With DFT-PBEsol, we obtain for orthorhombic AgCd2AlS4 in Pmn21, no. 31 (+2% biaxial strain in the (001) plane) a lattice constant a of 8.208 Å, a lattice parameter b of 7.005 Å, a unit-cell edge length c of 6.459 Å, a density of 4.364 g/cm^3, an average nearest-neighbor distance of 2.368 Å and a d_min(S–first shell) of 2.263 Å.
With LAK, we obtain for orthorhombic FeCoPdCu in Pmmm, no. 47 (-1.5% biaxial strain in the (001) plane) a DOS within ~0.2 eV of EF of 0.510 states/eV per atom, a Fermi-surface average of vF of 4.027 10⁵ m/s, a near-EF spin polarization of -58.92 % and a maximum site-projected spin moment of 3.223 μ_B.